B$_6$ScV$_2$ (space group P6/mmm) | WC | density of electronic states g(E) within roughly 0.2 eV on either side of the Fermi level 0.311 states/eV per atom
AsCa$_2$PSn$_2$ (space group P4mm) | LDA (VWN) | density of electronic states g(E) within roughly 0.2 eV on either side of the Fermi level 0.239 states/eV per atom
Al$_2$NiPt (space group P4/mmm) | HSE06 | density of electronic states g(E) within roughly 0.2 eV on either side of the Fermi level 0.321 states/eV per atom | mean Fermi velocity ⟨v$_F$⟩ 8.562 10⁵ m/s
Nb$_2$Pt (space group I4/mcm), pressure: 3 GPa | LDA | density of electronic states g(E) within roughly 0.2 eV on either side of the Fermi level 0.963 states/eV per atom
B$_6$NbV$_2$ (space group P6/mmm) | PBEsol | density of electronic states g(E) within roughly 0.2 eV on either side of the Fermi level 0.408 states/eV per atom | VRH shear modulus G 238.4 GPa | Hill-averaged Young's modulus 564.6 GPa | elastic modulus C$_{11}$ 670.6 GPa | elastic modulus C$_{12}$ 121.8 GPa | elastic modulus C$_{13}$ 156.6 GPa
Ba2AlSi (space group Amm2) | PBEsol | density of electronic states g(E) within roughly 0.2 eV on either side of the Fermi level 0.849 states/eV per atom | mean Fermi velocity ⟨v$_F$⟩ 2.363 10⁵ m/s | VRH shear modulus G 15.72 GPa | Hill-averaged Young's modulus 39.58 GPa | unscreened plasma energy averaged over polarisation directions 2.395 eV | direction-averaged resistivity scaling figure of merit (ρ$_{0λ}$) 23.61 10⁻¹⁶ Ω m²
Ag$_2$KSb (space group Fm$\bar{3}$m) | PBEsol | density of electronic states g(E) within roughly 0.2 eV on either side of the Fermi level 0.155 states/eV per atom | mean Fermi velocity ⟨v$_F$⟩ 6.893 10⁵ m/s | VRH shear modulus G 11.38 GPa | Hill-averaged Young's modulus 31.70 GPa | elastic modulus C$_{11}$ 61.05 GPa | elastic modulus C$_{12}$ 43.21 GPa
Ni$_4$RhTa (space group F$\bar{4}$3m) | HSE06 | density of electronic states g(E) within roughly 0.2 eV on either side of the Fermi level 0.624 states/eV per atom
PRuY (space group P$\bar{6}$2m) | vdW-DF-cx | density of electronic states g(E) within roughly 0.2 eV on either side of the Fermi level 0.298 states/eV per atom
Bi$_2$ScTi$_2$Zr (space group I4mm) | LAK | density of electronic states g(E) within roughly 0.2 eV on either side of the Fermi level 0.741 states/eV per atom
ordered Zr$_{0.5}$Hf$_{0.5}$Zn$_2$ (space group F$\bar{4}$3m), at the lattice parameters of ZrTiZn$_4$ | r2SCAN+rVV10 | density of electronic states g(E) within roughly 0.2 eV on either side of the Fermi level 1.129 states/eV per atom
CdRhRuSn (space group F$\bar{4}$3m), at the lattice parameters of RuRhZnSn | HISS | density of electronic states g(E) within roughly 0.2 eV on either side of the Fermi level 0.207 states/eV per atom | mean Fermi velocity ⟨v$_F$⟩ 10.73 10⁵ m/s
Ag$_2$CaCu$_4$ (space group I4/mmm) | LDA | density of electronic states g(E) within roughly 0.2 eV on either side of the Fermi level 0.349 states/eV per atom
Mo$_3$Nb$_4$Ta (space group P4/mmm) | N12 | density of electronic states g(E) within roughly 0.2 eV on either side of the Fermi level 0.868 states/eV per atom
BiNY$_2$ (space group P4/nmm), +2% (110) biaxial strain | PBEsol | density of electronic states g(E) within roughly 0.2 eV on either side of the Fermi level 0.100 states/eV per atom | strain energy E$_s$ 9.950 meV/atom | mean biaxial stress (tension positive) 3.366 GPa
CaSb2 (space group Cmcm) | MS0 (remark: doubtful) | density of electronic states g(E) within roughly 0.2 eV on either side of the Fermi level 0.323 states/eV per atom